Calculated properties

| formula | space group | system | theory | result |
|---|---|---|---|---|
| Ti5Al | Cmmm | biaxially strained by -0.8% in the (001) plane | r2SCAN | strain energy per atom 1.377 meV atom⁻¹; average in-plane stress (tensile positive) -1.227 GPa |
| InGa4AlP6 | Pmm2 | uniaxial strain ε = +2% along [001] | GFN1-xTB (tight binding) | strain energy per atom 1.958 meV atom⁻¹; uniaxial stress (tension positive) 1.410 GPa |
| PbNiBiF | P4/nmm | uniaxial strain ε = -0.75% along [001] | PBEsol | strain energy per atom 0.039 meV atom⁻¹; uniaxial stress (tension positive) -0.133 GPa |
| Sr2InBi5 | Cmmm | strained +4.5% in shear between [100] and [010] | PET-OMat-S (machine-learned potential) | strain energy per atom 3.148 meV atom⁻¹; σ_shear 0.701 GPa |
| Mo2GaC MAX phase | P63/mmc | +1.5% uniaxial strain along [11-20] | PET-MAD-S 1.6 (machine-learned potential) | strain energy per atom 1.546 meV atom⁻¹; uniaxial stress (tension positive) 2.553 GPa |
| Sn4Si3 | R3m | biaxially strained by -1% in the (0001) plane | PET-OMat-S (machine-learned potential) | strain energy per atom 1.869 meV atom⁻¹; average in-plane stress (tensile positive) -1.019 GPa |
| W2S3Se | Cm | (100) biaxial strain, ε_∥ = +2.4%, ε_⊥ = 0 | SevenNet-0+D3(BJ) (machine-learned potential) | strain energy per atom 16.22 meV atom⁻¹; average in-plane stress (tensile positive) 5.756 GPa |
| Fe2Pd2Ni5 | C2/m | -1.5% biaxial strain in the (010) plane | EAM (force field) | strain energy per atom 2.322 meV atom⁻¹; average in-plane stress (tensile positive) -2.164 GPa |